Q: What does r2SCAN+rVV10 give for CO2 (P42/mnm)?
A: The mean phonon frequency (C) is 923 cm-1 and the mean phonon frequency (O) is 470 cm-1.

Q: What does DFT (r2SCAN) give for 2H-copper indium oxide (No. 194)?
A: The mean phonon frequency (Cu) is 160 cm-1, the mean phonon frequency (In) is 172 cm-1 and the mean phonon frequency (O) is 455 cm-1.

Task: estimate the DFT (r2SCAN) result for Y-124 (Y-124).
Answer: mean phonon frequency (Ba) 106 cm-1, mean phonon frequency (Y) 167 cm-1, mean phonon frequency (Cu) 226 cm-1 and mean phonon frequency (O) 367 cm-1

Q: What does DFT (r2SCAN) give for V5Si3 (P63/mcm)?
A: The mean phonon frequency (V) is 246 cm-1 and the mean phonon frequency (Si) is 352 cm-1.

Task: estimate the DFT (r2SCAN) result for rubidium hexafluoroniobate (No. 148).
Answer: mean phonon frequency (Rb) 70 cm-1, mean phonon frequency (Nb) 264 cm-1 and mean phonon frequency (F) 288 cm-1

Task: estimate the DFT (r2SCAN) result for rhombohedral tricalcium silicate.
Answer: mean phonon frequency (Ca) 228 cm-1, mean phonon frequency (Si) 587 cm-1 and mean phonon frequency (O) 435 cm-1

Q: What does r2SCAN+U+rVV10 give for In2Mn3Cl8 (No. 12)?
A: The mean phonon frequency (Mn) is 148 cm-1, the mean phonon frequency (In) is 53 cm-1 and the mean phonon frequency (Cl) is 152 cm-1.

Q: What does DFT (r2SCAN) give for Cu2Mg2Ba3P4 (No. 164)?
A: The mean phonon frequency is 173 cm-1, the Debye temperature of the mean phonon frequency is 332 K, the widest phonon gap is 0 cm-1, the zero point energy is 32.1 meV/atom and the isochoric specific heat at 298 K is 0.360 J/(g K).

Q: What does DFT (r2SCAN) give for ErRu2Ge2 (I4/mmm)?
A: The mean phonon frequency (Er) is 75 cm-1, the mean phonon frequency (Ru) is 186 cm-1 and the mean phonon frequency (Ge) is 212 cm-1.

Q: What does DFT (r2SCAN) give for palladium(II) sulfate (No. 84)?
A: The mean phonon frequency (Pd) is 186 cm-1, the mean phonon frequency (S) is 662 cm-1 and the mean phonon frequency (O) is 541 cm-1.

Task: estimate the r2SCAN+rVV10 result for Ga2Mg2Se2S3 (No. 164).
Answer: mean phonon frequency (Mg) 227 cm-1, mean phonon frequency (Ga) 181 cm-1, mean phonon frequency (Se) 158 cm-1 and mean phonon frequency (S) 242 cm-1

Q: What does r2SCAN+rVV10 give for La2AgGaSe5 (Cmc21)?
A: The mean phonon frequency (Ag) is 66 cm-1, the mean phonon frequency (La) is 102 cm-1, the mean phonon frequency (Ga) is 168 cm-1 and the mean phonon frequency (Se) is 136 cm-1.

Q: What does DFT (r2SCAN) give for ThSO6H2 (No. 62)?
A: The mean phonon frequency (Th) is 122 cm-1, the mean phonon frequency (H) is 1585 cm-1, the mean phonon frequency (S) is 693 cm-1 and the mean phonon frequency (O) is 463 cm-1.

Q: What does r2SCAN+rVV10 give for B1 calcium polonide?
A: The mean phonon frequency (Ca) is 151 cm-1 and the mean phonon frequency (Po) is 68 cm-1.

Task: estimate the DFT (r2SCAN) result for LiAlPO5H (No. 2).
Answer: mean phonon frequency (Li) 372 cm-1, mean phonon frequency (Al) 418 cm-1, mean phonon frequency (H) 1757 cm-1, mean phonon frequency (P) 664 cm-1 and mean phonon frequency (O) 537 cm-1

Task: estimate the r2SCAN+rVV10 result for Ca3GeSe4 (No. 25).
Answer: mean phonon frequency (Ca) 181 cm-1, mean phonon frequency (Ge) 101 cm-1 and mean phonon frequency (Se) 126 cm-1